Simulation summary

| Formula | Space group | Functional | Remark | Result |
|---|---|---|---|---|
| O₄Rb₂TaTl | I-4 | DFT-r2SCAN | - | electrons per atom (filled shells, Ta 5d) 2.6; band centre from the valence band top (filled shells, Ta 5d) -2.89 eV; electrons per atom (filled shells, O 2p) 5.0; band centre from the valence band top (filled shells, O 2p) -1.92 eV |
| Ca5AuZn2 | I4/mcm | DFT-r2SCAN | - | nearest neighbours (Zn–Zn) 2.43 Å; nearest neighbours (Ca–Zn) 3.04 Å; nearest neighbours (Ca–Au) 3.21 Å |
| AlNiPtZn | P4mm | DFT-r2SCAN | - | field gradient Vzz (Ni) -0.18 ×10²¹ V/m²; field gradient's asymmetry (Ni) 0.00; quadrupole coupling size (Ni) 0.692 MHz; highest NQR line (Ni) 0.346 MHz; field gradient Vzz (Zn) -1.28 ×10²¹ V/m²; field gradient's asymmetry (Zn) 0.00 |
| K3HoY2Se6 | C2/m | DFT-HSE06 | 4f levels left out | calculated band gap 2.75 eV |